DFT results

| Compound | Symmetry | System | Theory | Remark | Result |
|---|---|---|---|---|---|
| Ga$_{3}$AlN$_{3}$As | P3m1, trigonal | - | DFT (LDA) | - | density of states N(E) averaged over approximately E$_{F}$ ± 0.2 eV 0.131 states/eV per atom |
| Mg2AsP7 | P1 | +1% biaxial strain in the (001) plane | TASK | - | calculated E$_{g}$ (direct) 1.184 eV |
| Bi$_{4}$Se$_{4}$ICl$_{3}$ | Cm, monoclinic | - | rVV10 | - | ΔE$_{f}$ -0.71 eV per atom |
| Bi2P2Te4IBr3 | Cm | - | DFT (LDA) | - | calculated E$_{gap}$ 0.46 eV |
| CdY$_{2}$Ag | P4/mmm, tetragonal | +2.4% biaxial strain in the (001) plane | DFT-r2SCAN | - | density of states N(E) averaged over approximately E$_{F}$ ± 0.2 eV 0.724 states/eV per atom; Fermi-surface average of v$_{F}$ 4.074 10⁵ m/s; average in-plane stress (σ$_{xx}$ + σ$_{yy}$)/2 (tensile > 0) 2.179 GPa |
| KTl$_{2}$TaO$_{4}$ | Cm, monoclinic | -1.5% biaxial strain in the (001) plane, other dimensions held | DFT-PBEsol | without LO-TO splitting | maximum zone-center phonon frequency (no LO-TO splitting) 839 cm-1 |
| Sr$_{2}$ScAuO$_{6}$ | Fm-3m, cubic | - | DFT-PBEsol | - | Voigt–Reuss–Hill shear modulus 86.16 GPa; VRH-averaged elastic modulus E 218.4 GPa; elastic stiffness constant C$_{11}$ 312.1 GPa; elastic stiffness constant C$_{12}$ 79.13 GPa; elastic stiffness constant C$_{44}$ 70.29 GPa |
| SnGeSi | P-3m1, trigonal | +1.8% shear strain between [11-20] and [1-100] | vdW-DF3-opt2 | - | density of states N(E) averaged over approximately E$_{F}$ ± 0.2 eV 0.040 states/eV per atom |